Calculated properties

compound & symmetry & case & theory & remark & on-site force constant of Ca along the softest direction [eV/Å²] & middle eigenvalue of the on-site force-constant matrix of Ca [eV/Å²] & on-site spring constant k$_{max}$ of calcium in the direction of greatest stiffness [eV/Å²] \\
\hline
zincblende Ge$_{0.5}$Si$_{0.5}$ & F-43m & $\mathrm{Ca_{Si}}$ defect, ordered model, charge -2, Ca relaxed off the site & PBEsol & from a small supercell, whose images affect the defect strongly; rough, as an atom is too loosely held to be harmonic & 3.3 & 3.3 & 9.5 \\